Calculated properties

[transition-state theory on HSE06-D3(BJ)//r2SCAN+rVV10 with a ωB97M-V cluster correction] α-cristobalite SiO2(101) slab terminated by 4.9 single Si–OH groups per nm² of surface, etch step (*O)3GeF + HF(g) → (*O)2GeF2 + *OH (HF breaking the Ge-O back bond; Ge in place of the reacting Si atom), periodic slab with a lateral area of 1.63 nm² (remark: r2SCAN+rVV10 missed its lab check on barriers; a lower path may exist): log10 of the elementary-step rate per free surface site in s⁻¹ from the gas at p = 1 Torr and T = 25 °C = -11.7, log10 of the elementary-step rate per free surface site in s⁻¹ from the gas at p = 1 Torr and T = 250 °C = -5.7, log10 of the elementary-step rate per free surface site in s⁻¹ from the gas at p = 1 Torr and T = 600 °C = -2.4, log10 of the rate constant in s⁻¹ for reaction from the adsorbed state at 25 °C = -11.5, log10 of the rate constant in s⁻¹ for reaction from the adsorbed state at 250 °C = -1.3, log10 of the rate constant in s⁻¹ for reaction from the adsorbed state at 600 °C = 4.0
[transition-state theory on HSE06-D3(BJ)//r2SCAN+rVV10] Si(100)-(2×1), with one F on each dimer atom, etch step (*Si)2(*SiF)Si• + IF5(g) → (*Si)2(*SiF)SiF + IF4(g) (the dangling bond taking F from IF5), 1.18 nm² cell (remark: this method missed its lab check on barriers; semilocal DFT tends to lower or remove radicals' barriers): log10 of the gas-surface reaction rate per open site in s⁻¹ at 1 Torr and 25 °C, gas phase as the initial state = 3.3, log10 of the gas-surface reaction rate per open site in s⁻¹ at 1 Torr and 250 °C, gas phase as the initial state = 2.6, log10 of the gas-surface reaction rate per open site in s⁻¹ at 1 Torr and 600 °C, gas phase as the initial state = 2.5, log10 of the rate constant (s⁻¹) from the adsorbed state at 25 °C = 6.9, log10 of the rate constant (s⁻¹) from the adsorbed state at 250 °C = 9.6, log10 of the rate constant (s⁻¹) from the adsorbed state at 600 °C = 11.0
[transition-state theory on rev-vdW-DF2//r2SCAN+rVV10] Si0.5Ge0.5(100) 2×1 with a single H bonded to each dimer atom, etch step Cl2(g) → Cl (on a further Ge) + Cl (on a further Si), with the surface's Ge-Si parted (the first reaction of Cl2 near the Ge-Si dimer bond of (*Si)2(*SiH)GeH), site with one Ge atom initially bonded to one H (1.54 Å) and three Si (2.40, 2.41, 2.44 Å), 1.22 nm² surface cell (remark: r2SCAN+rVV10 missed its lab check on barriers; another bond may react more easily; one random arrangement of the alloy): log10 of the gas-surface reaction rate per open site in s⁻¹ at 1 Torr and 25 °C, gas phase as the initial state = 2.6, log10 of the gas-surface reaction rate per open site in s⁻¹ at 1 Torr and 250 °C, gas phase as the initial state = 2.5, log10 of the gas-surface reaction rate per open site in s⁻¹ at 1 Torr and 600 °C, gas phase as the initial state = 2.6, log10 of the rate constant (s⁻¹) from the adsorbed state at 25 °C = 8.5, log10 of the rate constant (s⁻¹) from the adsorbed state at 250 °C = 10.0, log10 of the rate constant (s⁻¹) from the adsorbed state at 600 °C = 10.8